Calculated properties

When the gas-phase reaction HfCp(OiPr)3 → HfCpH(OiPr)2 + Me2CO is calculated with transition-state theory on ωB97M-V//PBE0-D3(BJ) (remark: not checked against measurements; the saddle lies below the separated products), the log10 of the high-pressure-limit rate constant in s⁻¹ at 200 °C is -7.8, the log10 of the high-pressure-limit rate constant in s⁻¹ at 300 °C is -4.0 and the log10 of the high-pressure-limit rate constant in s⁻¹ at 400 °C is -1.4.